{"formula": "trigonal Sr₂TeI₂", "sg": "P3̄m1, no. 164", "xc": "PET-OMAD-S+D3(BJ) (machine-learned potential)", "E_form [eV per atom]": -1.9}
{"formula": "Zr2N2Se", "sg": "P63/mmc", "case": "at 12 GPa", "xc": "DFT-PBEsol", "lowest zone-center optical phonon frequency (negative if imaginary) [cm-1]": 88.86}